At the vdW-DF2 level, In5C3N (space group P6_3mc) (-0.75% biaxial strain parallel to (10-10)) shows a cell volume per atom of 18.6 Å3/atom.